Simulation summary

| compound | space group | case | theory | remark | result |
|---|---|---|---|---|---|
| SrSe2 | I4/mmm | - | GGA-PBEsol | - | hole mass (harmonic mean over directions) 0.629 m_e |
| rhombohedral LiBiTi2O6 | R3, no. 146 | +2% (0001) biaxial strain | GGA-PBE | doubtful | hole mass (harmonic mean over directions) 2.477 m_e |
| rhombohedral ordered In0.6Ga0.4P0.8As0.2 | R3m, no. 160 | - | GGA-PBE | - | hole mass (harmonic mean over directions) 0.082 m_e |
| Sn3V2O8 | - | sheet, +1.2% biaxial strain in its plane | GGA-PBEsol | - | hole mass (harmonic mean over directions) 1.361 m_e |
| monoclinic Ga2AlAs3 | Cm, no. 8 | - | GGA-PBEsol | - | hole mass (harmonic mean over directions) 0.118 m_e |
| TiSiO4 | Pmn21 | on the lattice of SnSiO4 | r2SCAN meta-GGA | - | hole mass (harmonic mean over directions) 1.638 m_e |
| monoclinic Ag2TeO3 | C2/m, no. 12 | -3% strain applied along the [100] axis | GGA-PBE | doubtful: it relaxed to a cell whose proportions differ from the given one's by over 8% | hole mass (harmonic mean over directions) 1.271 m_e; energy relative to the unstrained cell 0.635 meV/atom; uniaxial stress, positive in tension -0.340 GPa |
| hexagonal AuScO2 | P63/mmc, no. 194 | +1.5% (0001) biaxial strain | revPBE | - | hole mass (harmonic mean over directions) 0.880 m_e; energy relative to the unstrained cell 4.050 meV/atom; mean in-plane stress, positive in tension 2.884 GPa |